Computed values

surface reaction N(CH$_3$)$_2$_ads → CH$_3$NCH$_2$_ads + H_ads on RuAl(110), Al/Ru termination
functional: r²SCAN+rVV10//rev-vdW-DF2
remark: the same calculation in rev-vdW-DF2 missed its lab check; the slab's lower magnetic state isn't used
activation barrier from the adsorbed reactant: 0.25 eV

β-Ga2O3 (C2/m), Ti on Ga's site next to Zn on Ga's site, in its lowest form at each charge
functional: DD-r²SCAN
remark: the supercell may bias an open shell's anisotropy; not checked against measurements
slope of the formation energy with tensile biaxial strain in the (001) plane (charge -1, Fermi level at the valence band top): -122 meV/%
slope of the formation energy with tensile strain under uniaxial stress along [100] (charge -1, Fermi level at the valence band top): -21 meV/%

tetragonal PbTiO3 (P4mm), interstitial Au
functional: r²SCAN with HSE06 band edges
remark: a lower state may be missing
zero phonon line (electron capture at charge +3): 1.59 eV

fragmentation of surface-bound CH$_3$CH(CH$_3$)NCHCHNC(CH$_2$)CH$_3$ into CH$_3$CH(CH$_3$)NCH and CH$_3$C(CH$_2$)NCH adsorbates on NiSi(010) (Ni and Si in the terminating layer, unit cell edges b < a < c)
functional: rev-vdW-DF2
remark: this method missed its lab check; the saddle has no imaginary mode on a rigid slab
activation barrier from the adsorbed reactant: 1.43 eV
energy of the transition state relative to the gas-phase reactant: -2.75 eV

amorphous InGaZnO$_4$ generated with a cooling rate of 3 K/ps, Zn atom (bonded to 5 O at 1.92 to 2.17 Å), pristine, quenched model 6
functional: LAK on r²SCAN geometries
remark: such values missed their lab check; a learned potential made the glass; the sign means little, as η is near 1
quadrupole coupling C_Q of ⁶⁷Zn: -14.4 MHz

O vacancy near the interface of orthorhombic Hf$_{0.5}$Zr$_{0.5}$O$_2$(100) on amorphous Al$_2$O$_3$, interface 2 + 4.6 Å into o-Hf$_{0.5}$Zr$_{0.5}$O$_2$, 1 hafnium + 2 zirconium neighbours
functional: r²SCAN
remark: one site in one model; a metastable level in HSE06; the same calculation in HSE06 missed its lab check
transition level above valence band of orthorhombic Hf0.5Zr0.5O2 (0/-1): 4.34 eV
transition level above valence band of orthorhombic Hf0.5Zr0.5O2 (-1/-2): 4.27 eV

amorphous InZnO_x (In/Zn = 1/2), In atom (bonded to 4 O; to 5 O without the defect; 3.43 Å from the defect) at interstitial H (charge +1; as a hydroxyl; nearest metals Zn at 2.2 Å, In at 2.5 Å, In at 2.7 Å, Zn at 2.8 Å and Zn at 2.9 Å)
functional: HSE06 on r²SCAN geometries
remark: such values missed their lab check, which had only other elements; a learned potential made the glass
quadrupole coupling C_Q of ¹¹⁵In: 265 MHz

chlorine-passivated α-Al$_2$O$_3$(0001), 5.1 terminal Cl + 5.1 bridging OH per nm², Al atom (in C4H10AlO; bonded to O and C, and to 3 O of the surface) of the adsorbed product of the step O-H* + AlMe2(OiPr) → O-AlMe(OiPr)* + CH4, adsorbed at an areal density of 0.73/nm²
functional: r²SCAN ΔSCF on r²SCAN+rVV10 geometries
remark: not checked against measurements; the product may have lower forms
core-level Al 2p3/2 binding-energy shift (relative to Al bonded to O and 2 C in gaseous AlMe2(OiPr)): 1.79 eV
initial-state part of the Al 2p3/2 shift (relative to Al bonded to O and 2 C in gaseous AlMe2(OiPr)): 2.93 eV
final-state (screening) part of the Al 2p3/2 shift (relative to Al bonded to O and 2 C in gaseous AlMe2(OiPr)): -1.14 eV

M-phase (P21/c) Hf$_{0.5}$Zr$_{0.5}$O$_2$ (001) film with 6 layers of metal ions and vacuum on both sides, Hf–Zr plane-alternated film, 2×1 periodicity, bare, 2 Sc_Hf and 1 V_O per cell of area 53 Å², dopants in the second cation layer on the lower-vacuum-level side of the undoped film
functional: r²SCAN+rVV10
remark: not checked against measurements; the k-mesh can miss a band edge
ionisation energy (face with the higher vacuum level before doping): 8.13 eV
ionisation energy (face with the lower vacuum level before doping): 8.08 eV
electron affinity (face with the higher vacuum level before doping): 4.36 eV
electron affinity (face with the lower vacuum level before doping): 4.31 eV
computed band gap (counting any surface states): 3.77 eV

InP, As$_{In}$, charge +1, spin 1/2, about Td symmetry, nucleus: In with 4 P at 2.55 to 2.61 Å, 2.61 Å from the atom with the most spin, mean of 12 alike
functional: DD-PBE0 on HSE06 geometries
remark: the isotropic part lacks core polarization
isotropic ¹¹⁵In hyperfine coupling a: -7.20 MHz
axial ¹¹⁵In hyperfine coupling b (A∥ = a + 2b): 1.53 MHz

amorphous In-Ga-Zn-O (In:Ga:Zn = 4:1:1), O atom (neighbours Ga at 1.85 Å (which has 4 O), In at 2.06 Å (5 O), In at 2.14 Å (5 O); 2.33 Å from the defect) at an O vacancy (charge +2; the missing O was bonded to 2 In and 1 Ga; nearest metals In at 2.5 Å, Ga at 2.6 Å, In at 2.6 Å, In at 3.2 Å and In at 3.5 Å), spectrum broadened by 1 eV, photon energies calibrated using the experimental ZnO peak
functional: LAK with a full core hole on r²SCAN geometries
remark: such values missed their lab check; a learned potential made the glass
onset of the O K-edge absorption (where the cross-section reaches 0.25 Mb): 531.96 eV
centroid of the O K-edge absorption (over 528 to 548 eV): 538.35 eV
peak energy of the O K-edge absorption (1st of 3 peaks): 533.5 eV
peak energy of the O K-edge absorption (2nd of 3 peaks): 538.4 eV
peak energy of the O K-edge absorption (3rd of 3 peaks): 544.1 eV

substitutional Sb on the Ru site in amorphous Ru$_{50}$Ti$_{50}$, average over sites
functional: r²SCAN
remark: not checked against measurements; a learned potential made the glass; sites were chosen for an easy hop of the host's atom
binding energy to a neighbouring Ru vacancy (positive if they attract): 0.42 eV

gaseous W(CO)4(py), name: tetracarbonyl(pyridine)tungsten
functional: PBE0-D3(BJ)//ωB97X-D3(BJ)
remark: not checked against measurements
vertical ionization energy: 7.25 eV
adiabatic ionization energy: 7.07 eV
vertical electron affinity: 1.40 eV
adiabatic electron affinity: 1.69 eV
anion vertical detachment energy: 1.93 eV

monoclinic HfO$_2$ (P2$_1$/c, #14), Lu$_{Hf}$–Cu$_{i}$, charge 0, atom: Lu with 7 O at 2.20 to 2.30 Å and 1 Cu at 2.70 Å, part of the defect
functional: PBEsol ΔSCF on r²SCAN geometries
remark: such values missed their lab check, which had only other elements
core-level Lu 4d binding-energy shift (relative to Lu on Hf's site at charge -1): 0.27 eV

SiH2(NEt2)2 adsorbed on fluorinated rutile TiO2(110), with 5.2 terminal F and 5.2 bridging F per nm², coverage 0.65 per nm², reacted: SiC8H22N2F (with F from the surface, unbound), 1 Si-H bond opened and 1 N-H bond formed
functional: rev-vdW-DF2//r²SCAN+rVV10
remark: not checked against measurements; electrons probably enter the slab's conduction band, so it's sensitive to the cell and method; depends on the slab's thickness; the surface is metastable, as it has a lower form; other products may be lower
reactive adsorption energy from the gas (negative if exothermic): -3.49 eV

B diffusion along the coincidence interface of Mo(110) with β-Si3N4(0001), matched at 15:2 surface cells, rotated by 19.5°, Si3N4 strained by 3.6% and 1.5%
functional: r²SCAN
remark: this method missed its lab check; an idealized interface; some host atoms leave their sites in the lowest form
segregation energy from its most stable site in bulk Mo (negative if bound): -2.16 eV

adsorbed RhCl(PF3)2 on Rh(111) with preadsorbed O at 5.1 atoms/nm², 1.57 nm² cell
functional: rev-vdW-DF2
remark: this method missed its lab check on clean surfaces
adsorption energy (negative if bound): -2.65 eV

3C-SiC (F-43m), Al on Si's site next to C on Si's site, 3C polytype, charge 0, spin 1/2, about Cs symmetry, nucleus: C with 1 C at 1.69 Å and 3 Si at 1.92 to 1.93 Å, 2.6 Å from the atom with the most spin
functional: HSE06
isotropic ¹³C hyperfine coupling a: 25.1 MHz
axial ¹³C hyperfine coupling b (A∥ = a + 2b): 6.32 MHz
net spin on the atom (in its Voronoi cell): 0.056 electrons
net s spin on the atom (in its PAW sphere): 0.005 electrons
net p spin on the atom (in its PAW sphere): 0.034 electrons

rhombohedral MoS$_2$, Si$_{S}$, at the 3a Wyckoff position with 3 Mo nearest neighbours, average distance 2.40 Å
functional: DD-RSH-CAM
remark: a lower state may be missing
zero phonon line (electron capture at charge 0): 0.97 eV
relaxation energy (electron capture at charge 0): 0.12 eV
mean phonon energy (electron capture at charge 0): 39 meV
lower bound on the Huang Rhys factor (electron capture at charge 0): 3.0
classical barrier to nonradiative capture (electron capture at charge 0): 1.51 eV
emission peak if radiative (electron capture at charge 0): 0.85 eV

gaseous Si(iPr)Cl3, name: trichloro(isopropyl)silane
functional: binary-encounter-Bethe (BEB) theory on Hartree-Fock orbitals with an ωB97M-V threshold
remark: this method missed its lab check
peak total electron-impact ionization cross section: 19.1 Å²

cubic O$_3$Y$_2$ (Ia-3, #206), Hf$_{Y}$–V$_{Y}$, charge -2, on the Y site with 6 O at 2.28 Å and the Y site with 6 O at 2.25 to 2.33 Å, atom: Hf with 6 O at 1.99 to 2.26 Å, part of the defect
functional: r²SCAN
Bader charge of Hf (ground state): 2.58 e

an As vacancy near the interface of Al2O3 on In0.5Ga0.5As(110), 0.6 Å into the In0.5Ga0.5As from interface 1, the upper (110) face of In0.5Ga0.5As against Al2O3, at a site bonded to 1 Al + 2 Ga + 1 In
functional: HISS
remark: one site in one model; includes a wider rearrangement of the stack; not converged with the cell's size; the same calculation in HSE06 missed its lab check
transition level above valence band of In0.5Ga0.5As (+1/-1): 0.53 eV

amorphous In-Ga oxide (In:Ga = 2:1), O atom (neighbours Ga at 1.90 Å (which has 5 O), In at 2.10 Å (4 O), In at 2.25 Å (6 O); 2.46 Å from the defect) at an O vacancy with one H 4.1 Å away (charge -1; as H on metal; the missing O was bonded to 1 In and 2 Ga; the metals nearest to the vacant site are In at 1.6 Å, In at 1.6 Å, In at 2.9 Å, In at 3.2 Å and Ga at 3.5 Å)
functional: r²SCAN ΔSCF
remark: not checked against measurements; a learned potential made the glass; metals trap two of the electrons, and in HSE06 such forms are almost never as stable as charge +1; without the cell's charged background, about 0.2 eV higher per unit of positive charge
core-level O 1s binding-energy shift (relative to its element's mean in the defect-free film): -1.11 eV

reaction CH4* → CH3* + H* on Si-terminated IrSi(011) (axes b < a < c) precovered with 8.9 CH3 per nm², slab cell with a surface area of 1.57 nm²
functional: RPBE//rev-vdW-DF2
remark: not checked against measurements; the layer rearranges into a lower form than its reference; the layer has a lower arrangement that the search missed
reaction energy (each species adsorbed separately): 1.38 eV